DFT results

| Compound | Case | Method | Remark | Harmonic O-H stretch wavenumber [cm-1] | O-H bond length [Å] | Bader charge of H [e] |
|---|---|---|---|---|---|---|
| hydrogen interstitial in melt-quenched amorphous InGaZnO4 (3 K/ps) | charge -1, as a hydroxyl whose O is bonded to Ga at 1.84 Å, Zn at 2.00 Å, with the next O 1.63 Å from H | r2SCAN meta-GGA | a learned potential made the glass; this method's wavenumbers just missed their lab check | 2963 | 1.001 | 0.61 |